First-principles data

Pd$_3$Pt$_3$Y$_2$ (space group Pmmm, no. 47), (001) biaxial strain, ε = +3% by DFT (PBEsol) -> density of states within about 0.2 eV of the Fermi level 0.714 states/eV per atom, energy relative to the unstrained cell 15.60 meV/atom, mean in-plane stress, positive in tension 4.878 GPa